Calculated properties

We ran PBE on the neutral C interstitial (C_i) in β-MoGe2 (27-atom simulation cell, Ge-rich chemical potentials) and found that its energy of formation is 3.45 eV. We ran LDA on the (110) MgAg2Cd surface (No. 225) (thickness t = 7.0 Å) (remark: doubtful) and found that its electronic DOS in a window of about ±0.2 eV centered on the Fermi energy is 0.432 states/eV per atom. When Ga substituting for Al in W3AlC2 (P63/mmc) (16.7% Ga) is calculated with LDA, the cell parameter a is 3.031 angstrom, the lattice parameter c is 18.34 angstrom, the average nearest-neighbor distance at the 12-coordinate dopant site is 2.894 angstrom and the volume change per atom is -0.187 %. We ran r²SCAN+rVV10 on Ni at the Co position (Ni_Co) in CoCuSi2 (No. 26) (1 in every 8 substituted) (remark: doubtful: it includes the strain energy of another functional's geometry) and found that its substitutional energy is 0.08 eV. When an isolated sheet of Bi2Sb2TeSe5 is calculated with PBE, the conduction band minimum below the vacuum level is 5.04 eV. When the (010) Fe3Co surface (No. 65) (thickness t = 7.9 Å) is calculated with MEAM (force field), the E_surf is 2.29 J/m2. We ran MACE-MPA-0 (machine-learned potential) on Ti2CrMo3N6 (P-31m) and found that its arithmetic mean of the Voigt and Reuss shear moduli is 172.9 GPa, its E_Hill is 449.1 GPa, its max. Γ phonon freq. (computed cell) is 594.1 cm⁻¹, its ΔE_mix vs. P-3m1 CrMoN2 and P-3m1 TiMoN2 is -12.79 meV/atom, its Poisson's ratio (Voigt–Reuss–Hill average) is 0.299 and its longitudinal sound velocity v_l (polycrystalline) is 9.005 km s⁻¹. We ran PBEsol on a neutral Se-on-S antisite in a sheet of B6C3SeS2 (36-atom cell) and found that its out-of-plane distance between the outermost atoms is 2.868 angstrom, its mean radial shift ⟨Δr⟩ of the defect's first neighbours (negative if inward) is 0.029 angstrom and its largest displacement magnitude among host-lattice atoms is 0.043 angstrom. When Sb at the As position (Sb_As) (next to 3 Hf and 6 Ru) in Hf3Ru3As2P (No. 143) (1 in every 6 substituted) is calculated with PBE (remark: doubtful: it includes the strain energy of another functional's geometry), the substitutional energy is 1.10 eV. As measured, MgO (Fm-3m) has an electron affinity of 1 eV. When the (110) face of periclase (MgO) (thickness t = 7.4 Å) is calculated with rev-vdW-DF2, the conduction band minimum below the vacuum level is 3.14 eV. When CdMg4ZnO6 (No. 1) is calculated with MACE-MPA-0 (machine-learned potential), the arithmetic mean of the Voigt and Reuss shear moduli is 37.64 GPa, the E_Hill is 101.0 GPa, the max. Γ phonon freq. (computed cell) is 528.7 cm⁻¹ and the ΔE_mix vs. R3 CdZn5O6 and R3 CdMg5O6 is -3.548 meV/atom. When a neutral native Sr interstitial (Sr_i) in SrMg2N2 (No. 164) (30-atom supercell, referenced to the pure elements) is calculated with r²SCAN (remark: doubtful: it includes the strain energy of another functional's geometry), the energy of formation is 7.53 eV. When an isolated sheet of PbSe (No. 63) (3-layer) is calculated with rev-vdW-DF2, the ionization energy is 4.63 eV. We ran r²SCAN+rVV10 on a neutral Se-on-Ge antisite (next to 1 Se and 2 Te) in SnGeSeTe (Pm) (32-atom cell) and found that its mean radial shift ⟨Δr⟩ of the defect's first neighbours (negative if inward) is 0.340 angstrom and its largest displacement magnitude among host-lattice atoms is 0.542 angstrom. When the (100) BiAlO3 surface (No. 12) (thickness t = 11.8 Å) is calculated with revTPSS, the ionization energy is 5.91 eV. When an isolated sheet of Bi2Sb2SeTe5 is calculated with HSE06 (remark: doubtful), the conduction band minimum below the vacuum level is 4.39 eV. We ran PBE on the (010) surface of WMo (Cmmm) (11.1 Å film) and found that its E_vac − E_F is 4.61 eV. When a neutral Sb monovacancy (V_Sb) in Li2TaSbO6 (No. 146) (supercell of 40 atoms) is calculated with LDA, the mean radial shift ⟨Δr⟩ of the defect's first neighbours (negative if inward) is 0.222 angstrom and the largest displacement magnitude among host-lattice atoms is 0.596 angstrom. When TaNbN2 (No. 25) is calculated with PBE (remark: doubtful: it includes the strain energy of another functional's geometry), the ΔH_f is -1.15 eV/atom. When Al at the Cd position (Al_Cd) in CdZnS2 (No. 115) (1 in every 8 substituted) is calculated with PET-OMAD-S (machine-learned potential), the substitutional energy is -0.54 eV. When a neutral C monovacancy (V_C) in HfNbCN (No. 156) (36-atom supercell, referenced to the pure elements) is calculated with PBE, the energy of formation is 1.71 eV. When Bi at the Si position (Bi_Si) (site 1 of 2) in GeSi5N8 (No. 82) (1 in every 10 substituted) is calculated with PBEsol (remark: doubtful: the moment doesn't fit the electron count, so bands are partly filled on this k-mesh), the total spin moment per cell is 0.874 μB and the largest on-site spin moment is 0.122 μB. We ran LAK on Pd2AsPBr2 (No. 4) (remark: doubtful: it includes the strain energy of another functional's geometry) and found that its ΔH_f is -0.27 eV/atom. We ran r²SCAN on AgInI2 (No. 140) and found that its calculated VBM–CBM gap is 0.71 eV.